Calculated properties

r2SCAN+rVV10 predicts that Sr3C14O3 (P-6) has a magnetic moment per atom of 0.00 μB per atom.

r2SCAN+U gives trigonal K₂V(PO₄)₂ (P3̄) (remark: the magnetic order is undecided) a magnetic moment per atom of 0.08 μB per atom.

rev-vdW-DF2 gives rhombohedral IrSiSe₃ (R3̄) a magnetic moment per atom of 0.00 μB per atom.

r²SCAN gives orthorhombic NaPd₂PtSi₂ (Imm2) a magnetic moment per atom of 0.00 μB per atom.

r²SCAN predicts that monoclinic W₄BeB₄ (C2/m) has a magnetic moment per atom of 0.00 μB per atom.

r²SCAN predicts that trigonal Hf₁₁Sn₂N₁₀ (P3̄m1) has a magnetic moment per atom of 0.00 μB per atom.

r2SCAN+rVV10 predicts that trigonal MnGeO₃(SO₄) (P3̄) has a magnetic moment per atom of 0.00 μB per atom.

Measurements on PrOs2 (P63/mmc) find a saturation moment per atom of 0.487 μB. r2SCAN+rVV10 gives PrOs2 (Ama2) (remark: 4f moments left out) a magnetic moment per atom of 0.00 μB per atom.

GGA-PBEsol predicts that tetragonal Y₄Pt₂BrCl (P4/mmm) has a magnetic moment per atom of 0.00 μB per atom.

r2SCAN+rVV10 predicts that orthorhombic Li₂ZnSnS₄ (Pmn2₁) has a magnetic moment per atom of 0.00 μB per atom.

r2SCAN+rVV10 predicts that ScI (P4/nmm) has a magnetic moment per atom of 0.00 μB per atom.

r²SCAN gives BeAl2ThN4 (I-42m) a magnetic moment per atom of 0.00 μB per atom.

r²SCAN predicts that cubic La₂Pd₆Si (Fm3̄m) has a magnetic moment per atom of 0.00 μB per atom.

r²SCAN predicts that Li3NbO4 (I-43m) has a magnetic moment per atom of 0.00 μB per atom.

r²SCAN predicts that hexagonal HfTi₄C₄As (P6̄m2) has a magnetic moment per atom of 0.00 μB per atom.

HSE gives orthorhombic SrTh(BO₃)₂ (Pmn2₁) a magnetic moment per atom of 0.00 μB per atom.